When Co₂In₉ (P2₁/c) is calculated with DFT-r2SCAN, the formation energy relative to the convex hull is 48 meV/atom. We ran DFT-r2SCAN on amorphous Fe67B19Nb7Ti7 (remark: a learned potential made the glass; the density missed its lab check) and found that its mean coordination by solid-angle shells is 12.230 and its mean bond length by solid-angle shells is 2.528 Å. When Na₂LaNpS₄ (P2/m) is calculated with DFT-r2SCAN, the La 5d orbital occupancy per atom is 1.8, the La 4f orbital occupancy per atom is 0.2, the normalized first moment of the occupied La 4f projected density of states about the VBM is -2.61 eV, the Np 6d orbital occupancy per atom is 1.9, the Np 5f orbital occupancy per atom is 4.2 and the normalized first moment of the occupied Np 5f projected density of states about the VBM is -0.72 eV. When the point defect V_{As} in CuGa₃As₂Se₂ (P-4m2) is calculated with DD-RSH-CAM (remark: further charges may be stable), the E(+1/-1) - E_VBM is 0.66 eV and the E_CBM - E(+1/-1) is 0.62 eV. When amorphous nickel-tantalum-aluminum-phosphorus (80 at.% Ni, 9 at.% Ta, 5 at.% Al and 6 at.% P) is calculated with DFT-r2SCAN (remark: a learned potential made the glass; the density missed its lab check), the mean coordination by solid-angle shells is 12.130 and the mean bond length by solid-angle shells is 2.513 Å. We ran DFT-r2SCAN on Ir-193 Mossbauer data on KBa₃IrO₆ (R-3c) and found that its Mössbauer quadrupole splitting of iridium is 3.61 mm/s, its electric field gradient (EFG) Vzz at iridium nuclei is 23.2 ×10²¹ V/m² and its ηQ(Ir) is 0.21. We ran DFT-r2SCAN on the 193Ir Mössbauer spectrum of FeCr2IrO8 (Cmmm) and found that its Mössbauer quadrupole splitting of iridium is -2.63 mm/s, its electric field gradient (EFG) Vzz at iridium nuclei is -15.6 ×10²¹ V/m² and its ηQ(Ir) is 0.77. When Ni₄Au₂Si₇ (C2/m) is calculated with DFT-r2SCAN, the electric field gradient (EFG) Vzz at gold nuclei is 20.9 ×10²¹ V/m², the ηQ(Au) is 0.81, the Au quadrupolar coupling constant CQ (absolute value) is 277 MHz and the highest Au NQR frequency is 153 MHz. We ran r²SCAN with spin–orbit coupling on Fe6RhPt (P4/mmm) and found that its magnetocrystalline anisotropy K is -0.30 MJ/m³ and its magnetocrystalline anisotropy (MCA) is -0.032 meV per magnetic atom. We ran r²SCAN+rVV10 on Ba₅AuI₅ (C2/m) and found that its formation energy relative to the convex hull is 33 meV/atom, its cohesive energy per atom is 3.57 eV/atom, its Fermi-level density of states is 0.61 per eV per atom, its bare electronic specific heat coefficient γ is 15.8 mJ/(mol K²), its mass per unit volume is 5.08 g cm⁻³ and its spin-orbit-corrected formation energy per atom is -1.542 eV/atom. When Cu₂HgO₄ (I4₁/a) is calculated with DFT-r2SCAN, the electric field gradient (EFG) Vzz at mercury nuclei is -2.70 ×10²¹ V/m² and the ηQ(Hg) is 0.00. When Sr₂AuP (P2₁/m) is calculated with HSE06 with spin–orbit coupling, the Seebeck coefficient along the maximum-conductivity direction at zero doping and T = 600 K is -748 uV/K, the Seebeck coefficient along the maximum-conductivity direction at zero doping and T = 900 K is -538 uV/K, the Seebeck coefficient α without doping (second most conductive axis, T = 600 K) is 40 uV/K, the Seebeck coefficient α without doping (second most conductive axis, T = 900 K) is 102 uV/K, the zero-doping Seebeck coefficient at 600 K in the third most conductive principal direction is 322 uV/K and the zero-doping Seebeck coefficient at 900 K in the third most conductive principal direction is 102 uV/K. When VCoNiRh (Pmmm) is calculated with r²SCAN with spin–orbit coupling, the Rh orbital moment for magnetization along the a axis is 0.021 Bohr magnetons. We ran DFT-r2SCAN on WFe14Al (P4/mmm) and found that its elastic stiffness constant C44 is 84.0 GPa and its elastic stiffness constant C66 is 77.8 GPa. We ran r²SCAN with HSE06 band edges on the point defect Pr_{Ba} in BaSi(PO₄)₂ (C2/m) and found that its FWHM at 300 K of the luminescence from hole capture by a centre of charge 0 is 0.63 eV. When K₂IrTe₃O₁₂ (C2/m) is calculated with DFT-r2SCAN, the modulus of the Ir atomic spin moment with SO coupling is 0.36 Bohr magnetons. We ran DFT-r2SCAN on ordered SrAu₃Ge₀.₅Si₀.₅ (Pmmn) and found that its ηQ(Si) is 0.31. We ran HSE06 with spin–orbit coupling on p-type carriers in LaMgB₃O₇ (Cmme) and found that its Seebeck coefficient α for a doping density of 1e+18/cm³ at 300 K is 726 uV/K, its Seebeck coefficient α for a doping density of 1e+19/cm³ at 300 K is 528 uV/K, its Seebeck coefficient α for a doping density of 1e+20/cm³ at 300 K is 333 uV/K and its Seebeck coefficient α for a doping density of 1e+21/cm³ at 300 K is 158 uV/K. We ran DFT-r2SCAN on NbRh₂Pt (P4/mmm) and found that its ηQ(Rh) is 0.29. We ran DFT-r2SCAN on KH2PO3S (Cm) and found that its K root mean square displacement (1D RMSD) at 0 K is 0.068 Å, its H root mean square displacement (1D RMSD) at 0 K is 0.124 Å, its P root mean square displacement (1D RMSD) at 0 K is 0.048 Å, its O root mean square displacement (1D RMSD) at 0 K is 0.067 Å and its S root mean square displacement (1D RMSD) at 0 K is 0.062 Å. We ran r²SCAN with HSE06 band edges on W on Nb's site in LaNbO4 (I41/a) and found that its E(+1/0) - E_VBM is 4.49 eV, its E_CBM - E(+1/0) is 1.29 eV, its E(0/-1) - E_VBM is 5.26 eV and its E_CBM - E(0/-1) is 0.52 eV. When Sc₂Pd₃Au₂ (C2/m) is calculated with DFT-r2SCAN, the Au quadrupolar coupling constant CQ (absolute value) is 126 MHz and the highest Au NQR frequency is 70.4 MHz. We ran r²SCAN with spin–orbit coupling on FeB (I4₁/amd) and found that its orbital moment of Fe for c-axis magnetisation is 0.027 Bohr magnetons, its orbital moment of B for c-axis magnetisation is -0.003 Bohr magnetons, its Fe orbital moment for magnetization along the a axis is 0.033 Bohr magnetons and its B orbital moment for magnetization along the a axis is -0.002 Bohr magnetons. We ran DFT-r2SCAN on the 193Ir Mössbauer spectrum of Sc3IrPd2 (Cmmm) and found that its Mössbauer quadrupole splitting of iridium is 0.26 mm/s. When In₀.₁₈₇₅Al₀.₆₂₅Ga₀.₁₈₇₅N/InAlN (18.75% In) (substrate: GaN(0001)) is calculated with HSE06 with spin–orbit coupling (remark: the electron barrier from the first layer into the second missed its lab check), the electron barrier from the first layer into the second layer is 0.215 eV and the calculated band gap Eg of the second layer is 3.908 eV. When interstitial O in ZnMoTeO6 (P21212) (in the growth that favours it most) is calculated with r²SCAN+rVV10 with HSE06 band edges, the E_f(q = +2, EF = E_VBM) is 0.42 eV and the E_f(q = +1, EF = E_VBM) is 1.22 eV. We ran r²SCAN+rVV10 with HSE06 band edges on C vacancy in C14H14N12O6Zn (P-1) (site 2i at 0.17 0.8 0.59, in equilibrium with the phases into which the crystal would decompose) (remark: Its formation energy is below zero at every Fermi level, so either the crystal takes up this defect in bulk, or a competing phase that would limit it isn't listed) and found that its E_f(q = 0, EF = E_VBM) is -0.78 eV. When CsPaIrO6 (Imma) is calculated with DFT-r2SCAN, the electric field gradient (EFG) Vzz at iridium nuclei is 11.9 ×10²¹ V/m² and the ηQ(Ir) is 0.20. When a Ti₀.₈Si₀.₂O₂/GaN stack is calculated with DFT-r2SCAN (remark: a learned potential made the glass), the mass density of the insulator is 2.712 g cm⁻³ and the high-frequency dielectric constant of the insulator is 3.551. We ran DFT-r2SCAN on Mg8Pt2Si (Immm) and found that its electric field gradient (EFG) Vzz at platinum nuclei is -8.52 ×10²¹ V/m² and its ηQ(Pt) is 0.24. We ran DFT-HSE06 on CuPSe₃ (R-3) and found that its calculated VBM–CBM gap is 0.2 eV. We ran r²SCAN+rVV10 with HSE06 band edges on the Bi₂O₃(11-1)/Ar(111) heterointerface (remark: this method missed its lab check) and found that its electron barrier from the substrate into the film is -2.12 eV.